| Formula | System | Method | Remark | Shortest Pd-Pd bond distance [Å] | Longest Pd–Pd bond length [Å] | r(Pd_surf–Mo_ads) [Å] |
|---|---|---|---|---|---|---|
| clean (111) surface of palladium | surface Pd atom (bonded to 9 Pd, and to Mo of the adsorbate; 0.1 Å below the adsorbate-free surface's top heavy atom; one of 2 alike) beside the adsorbed product of the step MoCl5 → MoCl4* + Cl*, surface coverage 0.95 nm⁻² | r2SCAN+rVV10 | may be in another magnetic state; the product may have lower forms | 2.66 | 2.80 | 2.50 |